First-principles data

Q: What does r2SCAN give for a neutral N interstitial in HfTa5N6 (P-3m1) (48-atom cell)?
A: The N(E) within ~0.4 eV of E$_F$ is 0.284 states/eV per atom.

Q: What does r2SCAN give for V$_{\mathrm{C}}^{×}$ (next to 2 Hf and 4 Nb) in HfNb$_3$C$_2$N$_2$ (Cm, monoclinic) (32 atoms per supercell)?
A: The N(E) within ~0.4 eV of E$_F$ is 0.385 states/eV per atom.

Task: estimate the SOGGA11 result for V$_{\mathrm{Fe}}^{×}$ in MoFeRhNi (I$\bar{4}$m2, tetragonal) (36 atoms per supercell).
Answer: N(E) within ~0.4 eV of E$_F$ 0.959 states/eV per atom, spin polarization near the Fermi level -17.20 %, total spin moment m$_s$ of the cell 17.85 Bohr magnetons and largest atomic spin magnetic moment 2.161 Bohr magnetons

Task: estimate the SCAN+rVV10 result for Ca4Al3Si (Pmm2).
Answer: N(E) within ~0.4 eV of E$_F$ 0.552 states/eV per atom

Q: What does r2SCAN+rVV10 give for NbMo$_5$Ir$_2$ (P$\bar{4}$m2, tetragonal)?
A: The N(E) within ~0.4 eV of E$_F$ is 1.018 states/eV per atom.

Q: What does BEEF-vdW give for a neutral Mo vacancy (site 3 of 3) in TiMo7 (R-3m) (32-atom cell)?
A: The N(E) within ~0.4 eV of E$_F$ is 0.710 states/eV per atom.

Q: What does r2SCAN+D3(BJ) give for CaZnIn$_5$ (P4/mmm, tetragonal)?
A: The N(E) within ~0.4 eV of E$_F$ is 0.382 states/eV per atom.

Task: estimate the PBEsol result for S substituting for P in SrYPt2P2 (P-3m1) (1 in 8).
Answer: N(E) within ~0.4 eV of E$_F$ 0.297 states/eV per atom

Task: estimate the BEEF-vdW result for RuCo$_5$Al$_6$ (C2/m, monoclinic).
Answer: N(E) within ~0.4 eV of E$_F$ 0.340 states/eV per atom

Task: estimate the N12 result for ScHf3N4 (Pm-3m).
Answer: N(E) within ~0.4 eV of E$_F$ 0.281 states/eV per atom

Task: estimate the r2SCAN result for TiPt$_4$Se$_5$Te$_5$ (P3m1, trigonal).
Answer: N(E) within ~0.4 eV of E$_F$ 0.372 states/eV per atom, spin polarization near the Fermi level 10.94 % and largest atomic spin magnetic moment 0.178 Bohr magnetons

Q: What does rev-vdW-DF2 give for Au$_5$Ag (P$\bar{6}$m2, hexagonal) (remark: doubtful)?
A: The N(E) within ~0.4 eV of E$_F$ is 0.328 states/eV per atom.